Relaxed structures from a DFT study of As on Se's site at the Se core of the 30° Shockley partial in ZnSe (F-43m)

They can include metastable forms and reference structures, such as a clean host or a free molecule. Learned potentials proposed many of the starting structures, and made any amorphous part.

The host after the guest has left (288 Se and 288 Zn atoms), relaxed in r2SCAN:
576
Lattice="21.4935 -19.6491 0.9503 20.2659 19.6491 -1.1305 0 0 16.0278" pbc="T T T"
Se 11.008 9.377 -0.526
Zn 27.242 10.26 -0.536
Se 27.237 12.682 -0.507
Se 15.699 6.119 -0.368
Zn 24.961 6.977 -0.416
Se 17.992 9.39 -0.377
Se 24.941 9.413 -0.439
Zn 13.331 10.183 -0.433
Zn 20.306 10.215 -0.38
Se 13.354 12.66 -0.434
Se 20.314 12.666 -0.362
Zn 15.686 13.465 -0.367
Zn 22.632 13.504 -0.4
Zn 22.73 3.689 -0.264
Se 22.67 6.133 -0.349
Zn 18.009 6.933 -0.341
Se 22.662 15.949 -0.337
Zn 18.074 16.763 -0.282
Se 20.445 2.856 -0.236
Se 25.249 -0.426 -0.065
Zn 20.609 0.409 -0.08
Zn 27.492 0.464 -0.091
Zn 13.679 0.376 -0.04
Se 16.152 -3.681 0.133
Se 23.119 -3.683 0.097
Zn 18.443 -2.862 0.081
Zn 25.427 -2.885 0.126
Se 30.202 -3.629 0.234
Se 13.912 -6.951 0.309
Se 27.865 -6.951 0.257
Zn 30.186 -6.134 0.331
Zn 11.521 -2.86 0.255
Zn 9.291 -6.153 0.515
Se 9.259 -3.749 0.539
Zn 32.554 -2.915 0.571
Se 37.228 -3.718 0.653
Zn 4.723 -2.847 0.715
Se 4.802 -0.4 0.814
Se 32.767 -0.417 0.846
Se 39.685 -0.424 0.792
Zn 37.412 0.42 0.846
Zn 2.544 0.424 0.938
Se 37.585 2.868 1.051
Zn 5.133 3.666 1.191
Zn 33.086 3.796 1.194
Se 33.071 6.21 1.259
Zn 30.742 0.67 1.399
Se 30.757 3.034 1.447
Zn 7.522 6.893 1.418
Zn 28.416 7.031 1.45
Se 9.899 2.78 1.478
Se 28.411 9.451 1.455
Zn 26.086 13.508 1.51
Zn 12.217 3.603 1.629
Se 12.189 6.088 1.556
Se 26.136 6.158 1.583
Zn 14.504 6.908 1.623
Se 14.502 9.379 1.579
Se 21.469 9.398 1.622
Zn 16.822 10.194 1.623
Zn 23.776 10.232 1.572
Se 16.84 12.657 1.636
Se 23.773 12.671 1.594
Zn 19.164 13.482 1.646
Se 16.963 2.857 1.74
Se 23.904 2.857 1.748
Zn 26.164 3.726 1.661
Se 19.193 6.127 1.67
Zn 21.495 6.951 1.653
Se 19.206 15.938 1.712
Zn 21.537 16.78 1.68
Zn 10.045 0.29 1.76
Zn 19.259 3.674 1.754
Se 21.787 -0.419 1.938
Se 28.71 -0.41 1.938
Zn 17.148 0.408 1.923
Zn 24.066 0.414 1.92
Se 14.878 -0.419 1.971
Se 24.259 -16.768 2.107
Zn 19.648 -15.943 2.128
Se 19.626 -3.679 2.093
Zn 14.971 -2.862 2.132
Zn 21.926 -2.871 2.086
Se 19.706 -13.49 2.203
Se 26.666 -13.509 2.233
Zn 22.034 -12.674 2.191
Se 22.045 -10.215 2.212
Zn 17.416 -9.384 2.241
Zn 24.369 -9.414 2.235
Se 17.382 -6.941 2.218
Se 24.356 -6.947 2.197
Zn 26.676 -6.156 2.246
Zn 19.689 -6.129 2.177
Se 26.64 -3.679 2.151
Zn 28.961 -2.898 2.195
Zn 15.126 -12.633 2.282
Se 29.022 -10.265 2.33
Se 15.104 -10.201 2.314
Zn 12.742 -6.129 2.319
Se 12.696 -3.703 2.252
Zn 31.34 -9.447 2.413
Se 31.353 -6.955 2.354
Zn 10.464 -9.394 2.462
Se 10.449 -6.976 2.5
Zn 33.688 -6.181 2.515
Zn 8.131 -2.848 2.546
Se 33.732 -3.698 2.576
Se 5.822 -3.716 2.698
Zn 36.087 -2.901 2.66
Se 36.232 -0.433 2.836
Zn 6.019 0.394 2.805
Zn 40.855 0.422 2.806
Se 1.37 -0.411 2.93
Zn 33.991 0.464 2.871
Se 8.189 -0.514 3.016
Zn 36.481 3.722 3.067
Se 6.288 2.852 3.198
Se 34.154 2.889 3.177
Zn 31.916 7.025 3.28
Zn 8.676 3.55 3.439
Se 8.679 6.059 3.439
Se 29.595 6.233 3.44
Zn 29.558 3.828 3.466
Zn 10.998 6.886 3.542
Se 11.008 9.377 3.481
Zn 27.242 10.259 3.471
Se 27.236 12.682 3.5
Se 15.699 6.119 3.639
Zn 24.961 6.977 3.591
Se 17.992 9.39 3.63
Se 24.941 9.413 3.568
Zn 13.331 10.183 3.574
Zn 20.306 10.215 3.627
Se 13.354 12.66 3.573
Se 20.314 12.667 3.645
Zn 15.686 13.465 3.64
Zn 22.633 13.504 3.607
Se 13.456 2.834 3.669
Se 27.339 2.888 3.67
Zn 15.754 3.657 3.724
Zn 22.73 3.689 3.743
Se 22.67 6.133 3.658
Zn 18.01 6.933 3.666
Se 22.662 15.949 3.67
Zn 18.074 16.763 3.725
Se 20.445 2.856 3.771
Se 11.438 -0.455 3.929
Se 18.327 -0.414 3.941
Se 25.249 -0.426 3.942
Zn 20.609 0.409 3.927
Zn 27.492 0.464 3.916
Zn 13.68 0.377 3.967
Se 20.775 -16.773 4.124
Zn 23.118 -15.951 4.114
Se 16.153 -3.681 4.14
Se 23.119 -3.683 4.104
Zn 18.443 -2.862 4.088
Zn 25.427 -2.885 4.133
Se 23.179 -13.49 4.192
Zn 18.57 -12.661 4.214
Zn 25.516 -12.694 4.233
Se 18.568 -10.212 4.24
Se 25.533 -10.222 4.245
Zn 20.886 -9.4 4.215
Se 20.862 -6.945 4.184
Zn 16.211 -6.122 4.223
Zn 23.175 -6.143 4.191
Se 30.203 -3.629 4.241
Se 16.249 -13.485 4.274
Zn 13.942 -9.381 4.327
Zn 27.864 -9.436 4.32
Se 13.912 -6.951 4.316
Se 27.865 -6.951 4.264
Zn 30.186 -6.134 4.338
Zn 11.52 -2.86 4.262
Se 11.632 -10.203 4.45
Zn 9.29 -6.152 4.522
Se 9.259 -3.747 4.546
Zn 32.554 -2.915 4.577
Se 37.228 -3.718 4.66
Zn 4.724 -2.846 4.722
Se 4.803 -0.4 4.821
Se 39.685 -0.424 4.799
Se 32.767 -0.417 4.853
Zn 2.545 0.424 4.946
Zn 37.412 0.42 4.853
Se 37.585 2.868 5.058
Zn 5.133 3.667 5.199
Zn 33.086 3.796 5.201
Se 33.071 6.21 5.266
Zn 30.742 0.67 5.406
Zn 7.522 6.894 5.425
Se 9.899 2.78 5.486
Se 30.757 3.034 5.454
Zn 28.416 7.031 5.457
Se 28.411 9.451 5.462
Zn 26.086 13.51 5.516
Zn 12.216 3.604 5.636
Se 12.189 6.089 5.563
Se 26.136 6.158 5.59
Zn 14.504 6.908 5.63
Se 14.502 9.38 5.586
Se 21.469 9.398 5.629
Zn 16.822 10.194 5.63
Zn 23.776 10.232 5.579
Se 16.84 12.657 5.643
Se 23.773 12.671 5.601
Se 16.963 2.857 5.747
Zn 26.164 3.726 5.668
Se 19.193 6.127 5.677
Zn 21.495 6.951 5.66
Zn 19.164 13.482 5.653
Se 19.206 15.938 5.719
Zn 21.537 16.78 5.687
Zn 10.05 0.29 5.776
Se 23.904 2.857 5.755
Zn 19.259 3.675 5.761
Se 21.787 -0.419 5.945
Se 28.71 -0.41 5.945
Zn 17.148 0.408 5.93
Zn 24.066 0.414 5.927
Se 14.877 -0.418 5.978
Se 24.259 -16.768 6.114
Zn 19.648 -15.943 6.135
Se 19.626 -3.679 6.1
Zn 14.971 -2.862 6.139
Zn 21.927 -2.871 6.093
Se 19.706 -13.49 6.21
Se 26.666 -13.509 6.24
Zn 22.034 -12.674 6.198
Se 22.045 -10.215 6.219
Zn 17.416 -9.384 6.248
Zn 24.369 -9.414 6.242
Se 17.382 -6.941 6.225
Se 24.356 -6.947 6.204
Zn 19.689 -6.13 6.184
Se 26.64 -3.679 6.158
Zn 28.961 -2.898 6.202
Zn 15.126 -12.633 6.289
Se 29.022 -10.264 6.337
Se 15.104 -10.201 6.321
Zn 26.676 -6.156 6.253
Zn 12.742 -6.129 6.325
Se 12.695 -3.703 6.258
Zn 31.34 -9.446 6.42
Se 31.353 -6.955 6.361
Zn 10.464 -9.394 6.468
Se 10.449 -6.976 6.506
Zn 33.688 -6.181 6.522
Se 33.732 -3.698 6.583
Zn 8.133 -2.847 6.555
Se 5.824 -3.715 6.705
Zn 36.087 -2.901 6.667
Se 36.232 -0.433 6.843
Zn 6.019 0.392 6.813
Zn 40.855 0.422 6.813
Se 1.37 -0.411 6.937
Zn 33.991 0.464 6.878
Se 8.19 -0.513 7.028
Zn 36.481 3.722 7.073
Se 6.288 2.852 7.205
Se 34.154 2.889 7.183
Zn 31.916 7.025 7.287
Zn 8.675 3.55 7.444
Se 8.679 6.06 7.445
Se 29.595 6.233 7.447
Zn 29.558 3.828 7.473
Zn 10.998 6.887 7.549
Se 11.008 9.377 7.488
Zn 27.242 10.26 7.478
Se 27.236 12.682 7.507
Se 15.699 6.119 7.646
Zn 24.961 6.977 7.598
Se 17.992 9.39 7.637
Se 24.941 9.413 7.575
Zn 13.331 10.183 7.581
Zn 20.306 10.215 7.634
Se 13.354 12.66 7.58
Zn 15.686 13.465 7.647
Zn 22.632 13.504 7.614
Se 13.456 2.834 7.675
Se 27.339 2.888 7.676
Zn 15.754 3.657 7.731
Zn 22.73 3.689 7.75
Se 22.67 6.133 7.665
Zn 18.01 6.933 7.673
Se 20.314 12.666 7.652
Se 22.662 15.949 7.677
Zn 18.074 16.763 7.731
Se 20.445 2.856 7.778
Se 11.44 -0.456 7.934
Se 18.327 -0.414 7.948
Se 25.249 -0.426 7.949
Zn 20.609 0.409 7.934
Zn 27.492 0.464 7.923
Zn 13.682 0.379 7.974
Se 20.775 -16.773 8.131
Zn 23.118 -15.951 8.121
Se 16.153 -3.681 8.147
Se 23.119 -3.683 8.111
Zn 18.443 -2.862 8.095
Zn 25.427 -2.885 8.14
Se 23.179 -13.49 8.199
Zn 18.57 -12.661 8.221
Zn 25.516 -12.693 8.24
Se 18.568 -10.212 8.247
Zn 20.886 -9.4 8.222
Se 20.862 -6.945 8.191
Zn 16.211 -6.122 8.229
Zn 23.175 -6.143 8.198
Se 30.202 -3.629 8.248
Se 16.249 -13.485 8.281
Se 25.533 -10.222 8.252
Zn 13.942 -9.381 8.333
Zn 27.864 -9.436 8.328
Se 13.912 -6.951 8.322
Se 27.865 -6.95 8.271
Zn 30.186 -6.134 8.345
Zn 11.52 -2.862 8.268
Se 11.632 -10.203 8.456
Zn 9.29 -6.153 8.529
Se 9.26 -3.749 8.554
Zn 32.554 -2.915 8.584
Se 37.228 -3.718 8.667
Zn 4.724 -2.847 8.729
Se 4.8 -0.4 8.828
Se 39.685 -0.424 8.806
Se 32.767 -0.417 8.86
Zn 37.411 0.42 8.86
Zn 2.542 0.425 8.953
Se 37.585 2.868 9.065
Zn 5.133 3.667 9.206
Zn 33.086 3.796 9.208
Se 33.071 6.21 9.273
Zn 30.742 0.67 9.413
Zn 7.522 6.894 9.432
Se 9.897 2.782 9.491
Se 30.757 3.034 9.461
Zn 28.416 7.031 9.464
Se 28.412 9.451 9.469
Zn 26.086 13.51 9.524
Zn 12.216 3.602 9.643
Se 12.188 6.088 9.57
Se 26.136 6.158 9.597
Zn 14.503 6.907 9.638
Se 14.501 9.379 9.593
Se 21.469 9.398 9.636
Zn 16.821 10.194 9.637
Zn 23.776 10.232 9.586
Se 23.773 12.671 9.608
Zn 26.164 3.726 9.675
Se 19.193 6.127 9.684
Zn 21.495 6.951 9.666
Se 16.84 12.657 9.65
Zn 19.164 13.482 9.66
Se 19.206 15.938 9.726
Zn 21.536 16.78 9.694
Zn 10.034 0.292 9.765
Se 16.963 2.857 9.754
Se 23.904 2.857 9.762
Zn 19.259 3.674 9.768
Zn 17.148 0.408 9.937
Zn 24.066 0.414 9.934
Se 14.877 -0.418 9.985
Se 21.787 -0.419 9.952
Se 28.71 -0.41 9.952
Se 24.259 -16.768 10.121
Zn 19.648 -15.943 10.142
Se 19.626 -3.679 10.107
Zn 14.971 -2.862 10.146
Zn 21.926 -2.871 10.1
Se 19.706 -13.49 10.217
Se 26.666 -13.509 10.247
Zn 22.034 -12.674 10.205
Se 22.045 -10.215 10.226
Zn 24.369 -9.414 10.249
Se 17.382 -6.941 10.232
Se 24.356 -6.947 10.211
Zn 19.689 -6.129 10.191
Se 26.639 -3.679 10.165
Zn 28.961 -2.898 10.209
Zn 15.126 -12.633 10.296
Se 29.022 -10.264 10.344
Se 15.104 -10.201 10.328
Zn 17.416 -9.384 10.255
Zn 26.676 -6.156 10.26
Zn 12.743 -6.129 10.332
Se 12.696 -3.703 10.266
Zn 31.34 -9.447 10.427
Se 31.353 -6.955 10.368
Zn 10.464 -9.395 10.475
Se 10.449 -6.977 10.513
Zn 33.688 -6.181 10.528
Se 33.732 -3.698 10.59
Zn 8.133 -2.848 10.563
Se 5.824 -3.714 10.712
Zn 36.087 -2.901 10.674
Se 36.232 -0.433 10.849
Zn 6.018 0.391 10.819
Zn 40.855 0.421 10.82
Se 1.369 -0.411 10.944
Zn 33.991 0.464 10.885
Se 8.189 -0.513 11.035
Zn 36.481 3.722 11.08
Se 6.287 2.85 11.212
Se 34.154 2.89 11.19
Zn 31.916 7.025 11.294
Zn 8.674 3.55 11.452
Zn 29.558 3.828 11.48
Se 8.679 6.059 11.452
Se 29.595 6.233 11.454
Se 11.008 9.377 11.495
Zn 27.242 10.26 11.485
Se 27.237 12.682 11.514
Zn 10.998 6.886 11.556
Zn 24.961 6.977 11.605
Se 17.992 9.39 11.644
Se 24.941 9.413 11.582
Zn 13.33 10.183 11.588
Zn 20.306 10.215 11.641
Se 13.354 12.66 11.587
Zn 22.632 13.504 11.621
Se 13.455 2.833 11.682
Se 27.339 2.888 11.683
Zn 15.753 3.656 11.738
Se 15.699 6.119 11.653
Se 22.67 6.133 11.672
Zn 18.009 6.933 11.68
Se 20.314 12.666 11.658
Zn 15.686 13.465 11.654
Se 22.662 15.949 11.684
Zn 18.074 16.763 11.738
Se 20.445 2.856 11.785
Zn 22.73 3.689 11.757
Se 11.437 -0.456 11.937
Zn 20.609 0.409 11.941
Zn 27.492 0.464 11.93
Se 18.327 -0.414 11.955
Se 25.249 -0.426 11.956
Zn 13.679 0.376 11.982
Se 20.774 -16.773 12.138
Zn 23.117 -15.951 12.128
Se 23.119 -3.683 12.118
Zn 18.443 -2.862 12.102
Zn 25.427 -2.885 12.147
Se 23.178 -13.49 12.206
Zn 18.57 -12.661 12.228
Zn 25.516 -12.694 12.247
Zn 20.885 -9.4 12.229
Se 20.861 -6.945 12.198
Zn 16.211 -6.122 12.236
Zn 23.175 -6.143 12.205
Se 16.152 -3.681 12.154
Se 16.249 -13.485 12.288
Se 18.568 -10.212 12.254
Se 25.533 -10.222 12.259
Zn 13.942 -9.381 12.34
Zn 27.864 -9.436 12.335
Se 13.912 -6.951 12.33
Se 27.865 -6.951 12.278
Se 30.202 -3.629 12.255
Zn 11.521 -2.86 12.276
Zn 30.186 -6.134 12.352
Se 11.632 -10.204 12.463
Zn 9.291 -6.153 12.536
Se 9.26 -3.749 12.56
Zn 32.554 -2.915 12.591
Se 37.228 -3.718 12.674
Zn 4.723 -2.847 12.736
Se 4.8 -0.401 12.835
Se 39.684 -0.424 12.813
Se 32.767 -0.417 12.867
Zn 37.411 0.42 12.867
Zn 2.543 0.424 12.96
Se 37.584 2.868 13.072
Zn 5.133 3.666 13.212
Zn 33.086 3.796 13.215
Se 33.071 6.21 13.28
Zn 30.742 0.67 13.42
Zn 7.521 6.893 13.439
Se 9.897 2.781 13.498
Se 30.757 3.034 13.468
Zn 28.416 7.031 13.471
Se 28.412 9.451 13.476
Zn 26.086 13.51 13.53
Zn 12.216 3.602 13.65
Se 12.189 6.088 13.577
Se 26.136 6.158 13.604
Zn 14.503 6.907 13.644
Se 14.501 9.379 13.6
Se 21.469 9.398 13.642
Zn 16.821 10.194 13.644
Zn 23.776 10.232 13.593
Se 23.773 12.671 13.615
Zn 26.164 3.726 13.682
Se 19.193 6.127 13.69
Zn 21.495 6.951 13.673
Se 16.84 12.657 13.657
Zn 19.164 13.482 13.667
Se 19.206 15.938 13.733
Zn 21.536 16.78 13.701
Zn 10.037 0.291 13.771
Se 16.963 2.857 13.761
Se 23.904 2.857 13.769
Zn 19.259 3.674 13.775
Zn 17.148 0.408 13.944
Zn 24.066 0.414 13.941
Se 14.877 -0.419 13.992
Se 21.787 -0.419 13.959
Se 28.71 -0.41 13.959
Se 24.258 -16.768 14.128
Zn 19.648 -15.943 14.149
Se 19.626 -3.679 14.114
Zn 21.926 -2.871 14.107
Se 19.706 -13.49 14.224
Zn 22.033 -12.674 14.212
Se 22.045 -10.215 14.233
Se 17.382 -6.941 14.239
Se 24.356 -6.947 14.217
Zn 19.688 -6.129 14.198
Se 26.639 -3.679 14.172
Zn 14.971 -2.862 14.153
Zn 28.961 -2.898 14.216
Se 26.666 -13.509 14.254
Zn 15.126 -12.633 14.303
Se 15.104 -10.201 14.335
Zn 17.416 -9.384 14.262
Zn 24.368 -9.414 14.256
Zn 26.676 -6.156 14.267
Zn 12.742 -6.129 14.339
Se 12.696 -3.704 14.273
Se 29.022 -10.265 14.351
Zn 31.34 -9.447 14.434
Se 31.353 -6.955 14.375
Zn 10.464 -9.395 14.482
Se 10.449 -6.977 14.52
Zn 33.688 -6.181 14.536
Se 33.732 -3.698 14.597
Zn 8.132 -2.848 14.567
Se 5.823 -3.715 14.719
Zn 36.087 -2.901 14.681
Zn 6.02 0.391 14.825
Zn 40.854 0.422 14.827
Se 36.232 -0.433 14.857
Zn 33.991 0.464 14.892
Se 8.19 -0.513 15.038
Se 1.368 -0.411 14.951
Zn 36.481 3.722 15.088
Se 6.288 2.85 15.219
Se 34.154 2.89 15.198
Zn 31.916 7.025 15.301
Zn 8.675 3.549 15.46
Zn 29.558 3.828 15.487
Se 8.679 6.059 15.459
Se 29.595 6.233 15.461
Zn 10.998 6.886 15.563
Se 13.455 2.832 15.689
Se 27.339 2.888 15.69
Zn 15.753 3.656 15.745
Se 11.437 -0.456 15.948
Se 18.327 -0.414 15.962
Se 20.774 -16.773 16.145
Zn 23.117 -15.952 16.135
Se 23.178 -13.49 16.213
Zn 18.57 -12.661 16.235
Zn 20.886 -9.4 16.236
Se 20.862 -6.945 16.205
Zn 16.211 -6.122 16.243
Zn 23.175 -6.143 16.212
Se 16.249 -13.485 16.295
Zn 25.516 -12.694 16.254
Se 18.568 -10.212 16.261
Se 25.533 -10.222 16.266
Zn 13.942 -9.381 16.348
Zn 27.864 -9.437 16.342
Se 11.632 -10.203 16.471
